Simulation summary

| Crystal | Symmetry | Functional | Remark | ΔH_mix relative to K2ScSbTe4 (P2/m) and Rb2ScSbTe4 (P2/m) [meV atom⁻¹] |
|---|---|---|---|---|
| RbKScSbTe4 | P2/m, no. 10 | SCAN | doubtful: it includes the strain energy of another functional's geometry | 5.985 |